Computed values

fluorinated α-Al$_2$O$_3$(0001) with 10.2 F/nm², ligand transfer F* + BCl3 → Cl* + BFCl2, which hands Cl to a top Al atom (originally bonded to 2 O and 2 F; already with 1 Cl in place of as many F), 1.37 nm^2 surface supercell by ωB97M-V//r²SCAN+rVV10 (remark: not checked against measurements; the starting surface has a lower form) → binding energy of the reactant on the surface before reaction (negative if bound) -0.52 eV, reaction energy from the separated reactants to the separated products 0.62 eV, reaction energy from the separated reactants to the adsorbed products, before desorption 0.27 eV, desorption energy of the gaseous reaction product 0.34 eV
HfO2 [Pca21], F on O's site next to F on O's site, charge -1, spin 1/2, on the O site with 3 Hf at a mean 2.10 Å and the O site with 4 Hf at a mean 2.18 Å, about C1 symmetry, nucleus: F with 3 Hf at 2.19 to 2.35 Å, 1 F at 2.24 Å and 3 O at 2.40 to 2.47 Å, part of the defect, 5.13 Å from the atom with the most spin by r²SCAN on HSE06 geometries (remark: this charge is never the stable one; the electron may be partly the host's own) → atomic spin population (Voronoi partitioning) 0.001 electrons
an O vacancy near the interface of amorphous Al2O3 on monolayer MoS2, 4.4 Å into the amorphous Al2O3 from interface 1, at a site bonded to 3 Al by HSE06+D3(BJ) (remark: one site in one model; includes a wider rearrangement of the stack; not converged with the cell's size; a lower structure may be missing; this method missed its lab check) → effective electron correlation energy, U_eff, of the defect in charge state +1 -0.45 eV
Hf–N bond cleavage in HfF$_3$-NH$_2$ (a cluster model of an oxidized hafnium nitride surface) by HF$_2$⁻ in aqueous solution, 3 additional explicit waters, etchant concentration 1 mol/L, via initial coordination of the entering group to the metal by LC-ωPBE-D3(BJ)/SMD//B3LYP-D4 (remark: this method missed its lab check; the metal has fewer neighbors than in many solids, so may react far more easily than its film; the metal may hold too few waters; ωB97M-V's barriers on metals are below measured ones) → largest free energy barrier at 25 °C measured from the reactants or any preceding minimum 50.4 kJ mol⁻¹, log10 of the Eyring rate constant per bond (s⁻¹) at 25 °C and 1 M etchant 4.0
3C-SiC (space group F-43m) with 1.56% of the Si atoms replaced by Mg (7.6×10²⁰ cm⁻³), periodically doped with neutral impurities, r2SCAN cell parameters from before doping, excluding SOC by TASK on r²SCAN geometries (remark: not checked against measurements) → v/v$_0$ of the valence band, unfolded, at the energy one hole per dopant would reach 0.82, retained unfolding weight (valence band, at the level for 1 hole per dopant) 65 %, atom-projected Mg fraction of the valence band at E$_F$ for a hole density equal to the dopant density 1.2 %, pristine-crystal projected weight of the VB on the substituted atom at the level one hole per dopant would reach 0.4 %
Al(CH3CH(CH2)CH3)3 adsorbed on Al/Sc-terminated Al3Sc(111) precovered with 2.0 (MeCp) per nm², 2.03 nm² cell by RPBE//rev-vdW-DF2 (remark: the same calculation in rev-vdW-DF2 missed its lab check on clean surfaces) → E$_{ad}$ (negative = bound) 1.64 eV
a shorted capacitor of polar (Pca21) HfO2 (001) between Mo(110) electrodes, 8 cation planes thick, bcc Mo strained to fit the film, abrupt single-domain model, polarization counted from cubic fluorite, with 1 O added for each outermost cation at its top interface, at the top electrode by PBEsol with a finer k-mesh on r²SCAN+rVV10 geometries (remark: the same calculation in r2SCAN+rVV10 missed its lab check; includes any change in the interface's bonding) → change in electron Schottky barrier height on polarization reversal (P away from minus toward the electrode) 0.35 eV
4H-SiC [P63mc], Mo on Si's site, 4H polytype, charge -1, spin 3/2, on the quasi-cubic site of Si, about Cs symmetry, nucleus: Si with 4 C at 1.84 to 1.90 Å, 3.09 Å from the atom with the most spin, mean of 2 alike by HSE → atomic spin population (Voronoi partitioning) 0.063 electrons, spin-up minus spin-down s occupation in the atom's PAW sphere 0.007 electrons, PAW-sphere p spin population of the atom 0.010 electrons, N$_d$↑ − N$_d$↓ in the atom's PAW sphere 0.011 electrons
first-order saddle point on the gas-phase ligand-exchange pathway from InF3 + SiCl4 to InClF2 + SiCl3F, singlet path by ωB97X-D3(BJ) → modulus of the imaginary frequency ω‡ 124 1/cm, net charge of the first reactant fragment from Hirshfeld population analysis -0.13 e
niobium disilicide [P6$_2$22, No. 180], free-standing [2-1-10] nanowire (d = 1.18 nm), wire stoichiometry Nb$_{12}$Si$_{24}$, 36 atoms in the 1D unit cell by PBEsol on rescaled r²SCAN geometries (remark: this method missed its lab check on elements' work functions; partly reconstructed from the ideal cut) → electron work function 4.20 eV
amorphous ternary oxide containing gallium and zinc in a mole ratio of 2 to 1, Ga atom (bonded to 4 O; 3.18 Å from the defect) at interstitial H (charge -1; as H on metal; nearest metals Ga at 1.6 Å, Zn at 1.8 Å, Ga at 2.9 Å, Ga at 3.2 Å and Zn at 3.2 Å) by LAK on r²SCAN geometries (remark: such values missed their lab check; a learned potential made the glass; usually not the lowest form at this charge) → ⁷¹Ga NMR quadrupolar coupling parameter C_Q 11.8 MHz
Ru(0001), with a full layer of H in fcc hollows, C atom (in C16H41HfN4, which has no bond to the surface; bonded to 2 H, N and C; C-N 1.50 Å, C-C 1.52 Å; one of 3 alike) of reacted Hf(NEt2)4 (turned into C16H41HfN4 (with H from the slab, with no bond to the surface)), coverage 0.63 per nm² by PBEsol ΔSCF on r²SCAN+rVV10 geometries (remark: its lab check passed, but had no case like this; other products may be lower; the hole is probably overscreened in this small cell) → C 1s core-level binding energy relative to E$_F$ (calibrated against one experimental peak) 286.80 eV
ScF$_3$(100), fivefold site, reaction Sc* + 3 F* + NMe3(g) → Sc vacancy + ScF3(NMe3)(g) at a top Sc atom (originally bonded to 5 F), 1.62 nm^2 surface supercell by ωB97M-V//r²SCAN+rVV10 (remark: not checked against measurements; includes a rearrangement of the surface; the vacancy's form may be peculiar to r2SCAN+rVV10) → overall reaction energy per removed atom 3.76 eV
divanadium nitride [P-31m, No. 162], vanadium-site zirconium (Zr$_{\mathrm{V}}$) by r²SCAN (remark: not checked against measurements) → heat of solution of zirconium (references: bulk Zr and bulk V) 0.62 eV
amorphous ternary oxide containing indium and zinc in a mole ratio of 1 to 1, O atom (neighbours In at 2.03 Å (which has 5 O), In at 2.12 Å (5 O), In at 2.20 Å (6 O); 2.98 Å from the defect) at interstitial H (charge -1; as H on metal; nearest metals In at 1.8 Å, Zn at 2.6 Å, In at 3.1 Å, Zn at 3.1 Å and Zn at 3.1 Å) by r²SCAN (remark: such values missed their lab check; a learned potential made the glass; usually not the lowest form at this charge) → NQCC C_Q for ¹⁷O 5.64 MHz, EFG tensor asymmetry 0.56
AlMo$_3$ [Pm-3n, No. 223], molybdenum-site magnesium (Mg$_{\mathrm{Mo}}$) by RPBE on r²SCAN geometries (remark: not checked against measurements) → heat of solution of magnesium (references: bulk Mg and bulk Mo) 1.77 eV
the third transition state in the aqueous cleavage of the Si-H bond of SiH2(GeH3)-H (a cluster model of SiGe) by OH⁻ with N(CH3)4⁺, 3 further explicit waters, etchant at 1 mol/L, its parts already together, associative path; at this point: H transfer by B3LYP-D4/C-PCM → Si–H(leaving group) distance 3.434 Å, modulus of the imaginary frequency ω$_i$ 873 1/cm
bare (110) face of GaAs, O atom (in CH3O; bonded to C, and to Ga of the surface) of the adsorbed product of the step MeOH → OMe* + H* (MeOH dissociates at a bond to H), adsorbed at a surface density of 0.74 × 10¹⁴ per cm² by PBEsol ΔSCF on r²SCAN+rVV10 geometries (remark: its lab check passed, but had no case like this; the product may have lower forms) → binding energy E$_b$ of the oxygen 1s level with respect to the vacuum level of the surface without adsorbates (calibrated to one measured line) 535.28 eV
S_Si–H complex near the interface of HfO$_2$/SiO$_2$ on Si$_{0.75}$Ge$_{0.25}$(001) strained to Si, 2.5 Å below interface 1 on the Si$_{0.75}$Ge$_{0.25}$ side, top SiO$_2$/Si$_{0.75}$Ge$_{0.25}$(001) interface by TASK (remark: one site in one model; the same calculation in HSE06 missed its lab check) → thermodynamic charge transition level ε(+1/0) referenced to the Si$_{0.75}$Ge$_{0.25}$ valence band maximum 0.51 eV
monoclinic gallium sesquioxide, iron-hafnium pair (Fe$_{\mathrm{Ga}}$–Hf$_{\mathrm{Ga}}$), charge +1, spin 5/2, on the Ga site with 6 O at a mean 2.00 Å and the Ga site with 6 O at a mean 2.00 Å, about C1 symmetry, nucleus: Hf with 6 O at 2.01 to 2.15 Å, part of the defect, 3.13 Å from the atom with the most spin by HSE (remark: hardly checked against measurements for such a metal; the isotropic part lacks core polarization) → isotropic hyperfine coupling constant of ¹⁷⁷Hf 1.47 MHz, dipolar ¹⁷⁷Hf hyperfine coupling constant T (A∥ = a$_{iso}$ + 2T) 0.11 MHz
gaseous YEt2(NH2), name: amidodiethylyttrium by r²SCAN-D4//ωB97X-D3(BJ) (remark: not checked against measurements) → ionisation energy (vertical) 7.29 eV, adiabatic IP (cation undergoes rearrangement) 6.74 eV, EA (adiabatic, to the rearranged anion) 0.41 eV, vertical detachment energy (VDE) of the structurally rearranged anion 0.78 eV
clean amorphous InGaZnO$_4$ after addition of HF at 7.7 nm⁻², recoil ejection of InF from the surface, kick away from the surface along its normal, on InF as a whole, 3 In-O and 2 In-F anchoring bonds, In 1.80 Å below the topmost atom, 1.16 nm² cell, 0 K by r²SCAN+rVV10 on r²SCAN geometries (remark: not checked against measurements; a learned potential made the glass) → frozen-fragment dissociation energy for loss of neutral InF 9.68 eV
amorphous InGaZnO_x (In/Ga/Zn molar ratio 3/1/2), O atom (bonded to 2 In and 1 Ga; 2.58 Å from the defect) at an O vacancy holding two H (charge 0; as two H on metals; the missing O was bonded to 2 In, 1 Ga and 1 Zn; nearest metals In at 2.0 Å, In at 2.2 Å, Ga at 2.3 Å, Zn at 2.8 Å and Ga at 3.3 Å) by HSE06 on r²SCAN geometries (remark: such values missed their lab check; a learned potential made the glass; includes a lasting rearrangement of the glass) → NQCC C_Q for ¹⁷O 5.36 MHz
amorphous TiSi2O6, reaction Si-O + NH3 → Si-NH2 + H-O of one molecule with one Si-O bond, at one 1.6 Å bond picked as typical, with the attacked Si bonded to 4 O, and the leaving O to 1 Si and 2 Ti at angles of 100° and 151° to the bond by rev-vdW-DF2 on r²SCAN+rVV10 geometries (remark: barely checked against measurements; a learned potential made the glass; other bonds change too; probably about 0.2 eV too low, to judge by coupled cluster on molecules; the search is unsure in glasses with a metal; includes the molecule's move from another atom, where it may react more easily; the attacked bond doesn't fully break) → E$_{act}$ with respect to the molecule's most favorable state next to the bond 1.95 eV
gaseous VCl4, name: vanadium tetrachloride by binary-encounter-Bethe (BEB) theory on G0W0 levels//ωB97X-D3(BJ) (remark: not checked against measurements) → total cross section for ionization by electron impact at 10 eV 0.00181 Å², total cross section for ionization by electron impact at 12 eV 0.0932 Å², total cross section for ionization by electron impact at 15 eV 1.99 Å², total cross section for ionization by electron impact at 20 eV 6.15 Å², total cross section for ionization by electron impact at 30 eV 11.5 Å², total cross section for ionization by electron impact at 50 eV 15.7 Å²
reaction Ti(N(CH3)2)2Cl2(g) + 4 Si2H6(g) → TiSi2(s) + 2 CH3NCH2(g) + 2 SiH3Cl(g) + 2 H2(g) + 4 SiH4(g) by rev-vdW-DF2 (remark: this method missed its lab check, putting depositions too far uphill) → electronic contribution to the reaction energy 2.14 eV, Δ$_r$G at 200 °C, p$_i$ = 1 bar for every gas -1.03 eV, Δ$_r$G at 300 °C, p$_i$ = 1 bar for every gas -1.59 eV, Δ$_r$G at 400 °C, p$_i$ = 1 bar for every gas -2.14 eV
second transition state in the aqueous cleavage of the Si-C bond of Si(OSiH3)2(OH)-CH3 (a cluster model of a low-k organosilicate) by two HF, 3 further explicit waters, etchant at 1 mol/L, its parts already together, associative path; at this point: Si-C breaks and 2 H transfers by B3LYP-D4/C-PCM → Si–C(leaving group) distance 2.060 Å, modulus of the imaginary frequency ω$_i$ 1034 1/cm
elementary step Al(CH$_3$)$_2$Cl* → Al(CH$_3$)Cl* + CH$_3$* over the Al termination of Al$_3$Ta(110) in the presence of preadsorbed bromine (7.2 atoms/nm²), cell cross-section 1.4 nm^2 by harmonic transition-state theory on r²SCAN+rVV10//rev-vdW-DF2 (remark: the same calculation in rev-vdW-DF2 missed its lab check on clean surfaces' barriers; the surface itself rearranges; the layer rearranges into a lower form than its reference; the barrier may be far too high, as the path may not begin at the reactant's lowest pose; counts from the reactant's rearranged layer; the top may be too high, as its layer is in a higher form than the reactant's; may include a further rebuilding of the surface; may be too fast, as any rise to the separated fragments isn't counted) → lg(k$_{fwd}$/s⁻¹) at 200 °C -1.7, lg(k$_{fwd}$/s⁻¹) at 300 °C 0.7, lg(k$_{fwd}$/s⁻¹) at 400 °C 2.4
Ir(111) surface with a (2×2) overlayer of O in fcc hollows at 0.25 ML coverage, band of the Ir-H stretch of IrH bonded to 9 Ir (one mode per cell) at the reacting site after the step Pt(MeCp)Me3 → C9H15Pt* + H* (Pt(MeCp)Me3 dissociates at a C-H bond of the ring's methyl), supercell cross-section 1.0 nm² by rev-vdW-DF2 (remark: not checked against measurements; the product may have lower forms) → IR band intensity per simulation cell (electric field along the surface normal) 0.7 km/mol
W2C [P-31m], Os on C's site, the lowest of the inequivalent sites by r²SCAN (remark: not checked against measurements) → solution energy of Os relative to bulk Os and diamond 5.03 eV
amorphous InGaZnO_x (In/Ga/Zn molar ratio 1/4/1), Ga atom (neighbours O at 1.83, 1.90, 1.94, 1.99 and 2.05 Å; nearest metal Ga at 2.89 Å; 2.41 Å from the defect) at interstitial H (charge +1; as a hydroxyl; nearest metals Ga at 2.4 Å, Ga at 2.4 Å, Ga at 2.8 Å, Zn at 3.0 Å and Ga at 3.1 Å) by HSE06 on r²SCAN geometries (remark: such values missed their lab check; a learned potential made the glass) → ⁷¹Ga NMR quadrupolar coupling parameter C_Q 22.3 MHz, EFG tensor asymmetry 0.61
the gas-phase protolysis RhCl3 + (CH3)2NNH2 → Rh(CH3N(CH3)NH)Cl2 + HCl by transition-state theory with Eckart tunneling on PBE0-D3(BJ)//ωB97X-D3(BJ) (remark: the same calculation in ωB97M-V missed its lab check on rates; in ωB97M-V at 300 °C it's limited by collisions, so only an upper bound; a ground state's spin is unsure; overstated, as the saddle lies below the reactants) → log₁₀ of the second-order rate constant (cm³ molecule⁻¹ s⁻¹) in the infinite-pressure limit at 100 °C -9.5, log₁₀ of the second-order rate constant (cm³ molecule⁻¹ s⁻¹) in the infinite-pressure limit at 200 °C -9.4, log₁₀ of the second-order rate constant (cm³ molecule⁻¹ s⁻¹) in the infinite-pressure limit at 300 °C -9.4, log₁₀ of the second-order rate constant (cm³ molecule⁻¹ s⁻¹) in the infinite-pressure limit at 400 °C -9.4